Calculated properties

NbWS<sub>2</sub>Se<sub>2</sub>, atomically thin sheet | r²SCAN+rVV10 | work function 5.8 eV
FeRhO<sub>4</sub>, atomically thin sheet | DFT (PBEsol) | work function 7.0 eV
FePS<sub>3</sub>, atomically thin sheet | PBE+U (remark: doubtful) | work function 5.4 eV
FeCoO<sub>4</sub>, atomically thin sheet, under an in-plane biaxial strain of +2% | DFT (PBEsol) | work function 7.4 eV
SnGeSc4Te8, nanosheet | DFT (PBEsol) (remark: doubtful) | work function 4.9 eV
HfSnSSe<sub>3</sub>, atomically thin sheet, under an in-plane biaxial strain of +1.5% | DFT (PBEsol) | work function 6.0 eV
MoSnSe<sub>4</sub>, atomically thin sheet | DFT (PBEsol) | work function 5.2 eV
TiSeTe, atomically thin sheet | DFT (PBEsol) (remark: doubtful) | work function 5.1 eV
ordered ZrS<sub>1.5</sub>Se<sub>0.5</sub>, atomically thin sheet, in the Mo<sub>2</sub>S<sub>3</sub>Se lattice | DFT (PBEsol) (remark: doubtful) | work function 5.4 eV
HfPbTe2Se2, freestanding sheet | DFT (PBE) (remark: doubtful) | work function 5.3 eV
HfTaSe<sub>4</sub>, atomically thin sheet, under an in-plane biaxial strain of -1% | WC | work function 5.0 eV
MoS2, sheet | DFT (r2SCAN) | work function 5.2 eV
MoReSe<sub>4</sub>, atomically thin sheet, in the MoReS<sub>4</sub> lattice | DFT (PBEsol) | work function 4.2 eV
ordered Ta<sub>2</sub>Se<sub>0.5</sub>Te<sub>0.5</sub>, atomically thin sheet, +0.75% in-plane uniaxial strain perpendicular to the shortest lattice vector | DFT (PBEsol) | work function 3.9 eV
TiSSe, atomically thin sheet | DFT (LDA) (remark: doubtful) | work function 5.6 eV
TaS<sub>2</sub>, atomically thin sheet, under an in-plane biaxial strain of +0.8% | BLYP | work function 4.9 eV